First-principles data

According to r2SCAN, Mn1 Ru1 Si1 V1 (space group F-43m, #216) has a plasma frequency of 1.96 eV, a rms Fermi velocity of 3.38 ×10⁵ m/s and a resistivity times mean free path of 46.3 ×10⁻¹⁶ Ω m².
According to r2SCAN, Cu7 In5 Zr1 (space group Imm2, #44) has a plasma frequency of 4.41 eV, a rms Fermi velocity of 6.34 ×10⁵ m/s, a resistivity times mean free path of 17.0 ×10⁻¹⁶ Ω m², a lowest plasma frequency of 3.97 eV, a highest plasma frequency of 5.04 eV and a resistivity times mean free path along best axis of 13.4 ×10⁻¹⁶ Ω m².